DFT results

| Formula | Method | Remark | Shift in threshold voltage [V] | Increase in stack thickness [Å] | Energy per cation with respect to the bulk crystalline oxide [eV] |
|---|---|---|---|---|---|
| amorphous SiO$_2$/largely crystalline HfO$_2$ with a mixed oxide layer of 75% In and 25% V | r²SCAN | a learned potential made the glass | -0.093 | 2.699 | 0.250 |